First-principles data

Within r²SCAN+rVV10, the reaction O-H* + Si(OH)(OtBu)3 → O-Si(OtBu)3* + H2O (Si(OH)(OtBu)3 = tris(tert-butoxy)(hydroxy)silane) on amorphous SiO₂ film surface with an areal OH density of 4.1/nm² (A = 1.45 nm² per cell) (remark: one patch of a glass that a learned potential made; the slab has a lower form) is found to have a Bader charge on the reacting H atom in the transition state of 0.66 e and a Bader charge on the reacting Si atom in the transition state of 3.32 e.